First-principles data

SrV2(PO4)2F2 [P1]; r²SCAN+U (remark: the magnetic order is undecided); total magnetic moment per atom 0.27 Bohr magnetons per atom
(110)-oriented MoNb3 surface [Fm-3m]; r2SCAN meta-GGA; surface energy σ 2.42 J/m²
Al2NbHf3C2 [P3m1]; DFT (PBEsol); formation energy per atom -0.69 eV atom⁻¹
Y3MoO6 [R-3]; r²SCAN+U; total magnetic moment per atom 0.00 Bohr magnetons per atom
TiPN3 [C2/c]; r2SCAN meta-GGA; elastic shear modulus 142 GPa; elastic modulus (E) 355 GPa
Zr2InC MAX phase [P63/mmc]; r2SCAN meta-GGA; intraband plasma energy at the r2SCAN level 3.84 eV; r2SCAN resistivity of a square wire of width 8 nm at 300 K 21.4 uOhm cm; phonon-limited resistivity at 77 K from the Ziman formula (r2SCAN) 2.02 uOhm cm; Drude relaxation time at 300 K (r2SCAN) 21.8 fs; phonon-limited temperature coefficient of resistivity α (r2SCAN, 300 K) 0.393 % per K; resistivity anisotropy ρ_max/ρ_min 5.70
BeZnO2 [Pna2_1], gap: HSE06; the Bethe-Salpeter equation (on r²SCAN's bands, from HSE06's gap); energy of the lowest optically active exciton (with Eg from HSE06) 4.38 eV
zircon-type lutetium orthovanadate, gap: HSE06, wavelength: 589, thickness: 500; r²SCAN with independent particles and HSE06's gap, where absorption reaches 1 per μm; absorption onset (α = 1 μm⁻¹) 4.81 eV
Zn2GeSiP4 [I-4]; r²SCANh; calculated min. direct gap 2.11 eV; calculated fundamental gap including spin–orbit effects 1.90 eV; ρ 3.81 g/cm³; E_compound − E_competing phases 0 meV per atom
magnesium orthotellurate (Mg3TeO6) [R-3]; r2SCAN meta-GGA; static dielectric constant ε0 8.7
Co3Nb2Si Laves phase; r²SCAN, from the optical spectrum; ħω_p (Drude) 3.03 eV
Er7FeI12 [R-3]; r²SCAN with the gap of HSE06, with independent particles; extinction coefficient k of the film at 248 nm 0.89; refractive index n of the film at 248 nm 2.26
Au3YCa2 [Cmmm]; r²SCAN+rVV10; average volume per atom 22.9 Å^3/atom
AuNaGe [Imm2]; r2SCAN meta-GGA; B0 61 GPa
Hf2Te [C2/m]; vdW-DF-cx; ρ 11.52 g/cm³; E_compound − E_competing phases -6 meV per atom; total DOS at the Fermi energy 0.52 per eV per atom
Sr3Ge2O7 [I4/mmm]; r²SCAN+rVV10; elastic shear modulus 98 GPa; elastic modulus (E) 244 GPa
SnZrF6 [P2/c]; r²SCAN+rVV10; calculated band gap 4.25 eV
SbTeSe3 [P21/m], (010) surface; r²SCAN+rVV10 (remark: perhaps lowered by a distortion); surface energy σ 0.16 J/m²
CrNa2F4 [P2_1/c]; r²SCAN+U (remark: the magnetic order is undecided); maximum atomic magnetic moment μ_max 3.09 μB; saturation magnetization 0.53 T; energy by which FM order is favored over the best competing order 1 meV per magnetic atom
ottemannite tin sesquisulfide; r²SCAN+rVV10; ρ 4.67 g/cm³; E_compound − E_competing phases -1 meV per atom; E_coh 3.76 eV atom⁻¹; vs lab value: density = 4.87 g/cm³ (ottemannite, synthetic)
SnLa2Te [C2/c]; r2SCAN meta-GGA; formation energy per atom -1.43 eV atom⁻¹
Sn2Cd2Sb3As [C2], temperature: 300; Boltzmann equation in the hybrid HSE06 (remark: without scattering by electrons); average κL at 300 K (HSE06, BTE) 5.43 W m-1 K-1; HSE06 Boltzmann-transport lattice thermal conductivity κl along the poorest-conducting direction at 300 K 5.23 W m-1 K-1; κL,max/κL,min at 300 K (HSE06, BTE) 1.08
V2In2O7 [C2/m]; Boltzmann equation in r²SCAN+U (remark: without scattering by spins); lattice thermal conductivity anisotropy κ_max/κ_min at 300 K (r2SCAN+U) 1.08; lowest directional κL at 300 K (r²SCAN+U) 4.35 W m-1 K-1; orientation-averaged phonon thermal conductivity at T = 300 K from r²SCAN+U Boltzmann transport calculations 4.49 W m-1 K-1
La5Ge5Si2 [C2/m]; r²SCAN, from the optical spectrum; ħω_p (Drude) 2.73 eV